Within r²SCAN with spin–orbit coupling, Al₂Ir₂Ni₂MnTi in P-4m2, tetragonal is found to have an orbital moment of Mn for c-axis magnetisation of 0.037 μ_B, an orbital moment of Ni for c-axis magnetisation of 0.022 μ_B, an orbital moment of Ir for c-axis magnetisation of 0.015 μ_B, an orbital magnetic moment of manganese with spins along [110] of 0.034 μ_B and an orbital magnetic moment of nickel with spins along [110] of 0.014 μ_B. Pd₅NiP in P4/mmm, tetragonal was studied in r²SCAN with spin–orbit coupling, where its magnetic anisotropy constant K equals 0.059 MJ/m³ and its magnetocrystalline anisotropy energy equals 0.038 meV per magnetic atom. Holes in the valence band of SnBa₂S₃F₂ in Pnma, orthorhombic was studied in r²SCAN with spin–orbit coupling, where its absolute Seebeck coefficient S(T = 300 K) at doping level N = 1e+18 cm⁻³ equals 606 μV K⁻¹, its absolute Seebeck coefficient S(T = 300 K) at doping level N = 1e+19 cm⁻³ equals 410 μV K⁻¹, its absolute Seebeck coefficient S(T = 300 K) at doping level N = 1e+20 cm⁻³ equals 227 μV K⁻¹ and its absolute Seebeck coefficient S(T = 300 K) at doping level N = 1e+21 cm⁻³ equals 79 μV K⁻¹. Within r²SCAN with spin–orbit coupling, Ta4FeGe in P4/mcc is found to have an orbital moment of Ta for c-axis magnetisation of -0.011 μ_B.